Calculated properties

amorphous phase of In-Ga-Zn-O with 1:3:2 cation stoichiometry, Zn atom (bonded to 4 O; 2.79 Å from the defect) at interstitial H (charge +1; as a hydroxyl; nearest metals Zn at 2.5 Å, In at 2.7 Å, Zn at 2.8 Å, Ga at 3.0 Å and Zn at 3.0 Å) by r²SCAN (remark: not checked against measurements; a learned potential made the glass; without the cell's charged background, about 0.2 eV higher per unit of positive charge; with the core hole its sign may differ) -> initial-state Zn 1s binding energy relative to the average for zinc in the defect-free film 0.28 eV, initial-state chemical shift of the Zn 1s XPS binding energy from the same atom's defect-free value 0.10 eV
Ti substituting for Zn, with H added, near the a-Al2O3/a-InGaZn4O7 interface, 2.3 Å into the amorphous InGaZn4O7 from interface 1 by HSE06 (remark: one site in one model; a metastable level; the glass itself may hold the carrier; includes a wider rearrangement of the stack; a lower state of another sort isn't counted; this method missed its lab check) -> (+2/+1) charge transition level above the VBM of amorphous InGaZn4O7 2.33 eV
H-atom loss on electron ionization of gaseous GaH2(AsH3) (products: GaH(AsH3)⁺ + H + 2 e⁻) by CCSD(T)//ωB97X-D3(BJ) (remark: not checked against measurements) -> 0 K thermochemical threshold energy 9.29 eV
glassy SrTiO3, reaction Ti-O + H2O → Ti-OH + H-O of one molecule with one Ti-O bond, at one 1.8 Å bond picked for a low transition state, with the attacked Ti bonded to 5 O, and the leaving O to 1 Ti and 3 Sr at angles of 100°, 100° and 106° to the bond by r²SCAN+rVV10 (remark: not checked against measurements; a learned potential made the glass; other bonds change too; the search is unsure in glasses with a metal) -> pre-reactive complex energy relative to the separated reactants (free molecule and empty glass) -0.94 eV